DFT results

According to LDA, Zr4W (I4/m) has a calculated electronic band gap of 0.00 eV.
According to SOGGA, C₁₀H₄As₂S₂ (P2₁/c) has a calculated electronic band gap of 0.00 eV.
At the PBEsol level, MgIr₂O₆ (P4̄2₁m) shows a formation energy per atom of -1.22 eV atom⁻¹.
According to HSE12+SOC, CaAuAg₃ (I4mm) has a calculated electronic band gap of 0.00 eV.
According to HSE06, BaCdBiCl (P4/nmm) (remark: doubtful) has a calculated electronic band gap of 0.24 eV.
According to r²SCAN+D3(BJ), O₂BrF (Cc) (under 3 GPa) has an average volume per atom of 14.0 Å^3/atom.
At the r²SCAN+rVV10 level, Sc₂Bi₂Sb₂Se₉ (Cm) shows a calculated electronic band gap of 0.99 eV.
According to r²SCAN, CsCl-type RhAl has a unit cell dimension a of 2.978 Å, a ρ_calc of 8.169 g/cm3, an average nearest-neighbour interatomic distance of 2.579 Å, a shortest Rh–X distance (X in the first shell) of 2.579 Å and a maximum first-shell bond length around rhodium of 2.579 Å. In the lab, it shows a = 2.981 Å (B2) and a density of 8.1 g/cm³ (X-ray).
According to AM05, Y₈Pd (P6̄2m) ((0001) biaxial strain, ε = -2.4%) has a calculated electronic band gap of 0.00 eV.
According to HSE06, LaOH (R-3m) has a calculated electronic band gap of 4.19 eV.
At the HSE06 level, BaLi₄P₂ (R3̄m) shows an average electron effective mass of 0.43 mₑ.
At the PET-OMat-S (machine-learned potential) level, Gd₂CN₂O₂ (P3̄m1) ((0001) biaxial strain, ε = -0.75%) shows an average volume per atom of 14.7 Å^3/atom.